Computed values

According to HSE06, Ti5SnSi2 [I4/mcm] has a calculated band gap of 0.0 eV.